First-principles data

At the PBE0 level, Al3In3WO12 (space group R3) (remark: doubtful: it includes the strain energy of another functional's geometry) shows an enthalpy of mixing ΔH_mix from the R-3 end members Al6WO12 and In6WO12 of 51.05 meV/atom.